At the r²SCAN level, B solute in Al at 450 K shows a free energy change per solute atom on segregation from the bulk to grain boundaries of -0.783 eV, a minimum segregation energy of -1.06 eV and a ΔV per solute atom of 10.8 Å³.
At the r²SCAN level, Zr solute in Ag at 450 K shows a free energy change per solute atom on segregation from the bulk to grain boundaries of -0.159 eV, a minimum segregation energy of -0.243 eV and a ΔV per solute atom of 4.83 Å³.
According to r²SCAN, Ni solute in Al at 550 K has a free energy change per solute atom on segregation from the bulk to grain boundaries of -0.634 eV, a minimum segregation energy of -0.988 eV and a ΔV per solute atom of -9.05 Å³.
According to r²SCAN, O solute in Ag at 850 K has a free energy change per solute atom on segregation from the bulk to grain boundaries of -0.281 eV, a minimum segregation energy of -0.703 eV and a ΔV per solute atom of 13.2 Å³.